Simulation summary

Ba3Cr2O8 (R-3m) was studied in r2SCAN+SOC, where its maximum absolute site-resolved orbital moment m$_{orb}$ equals 0.015 μB. Within rev-vdW-DF2+SOC, Hf$_{3}$VSe$_{8}$ (R$\bar{3}$m) is found to have a maximum absolute site-resolved orbital moment m$_{orb}$ of 0.036 μB.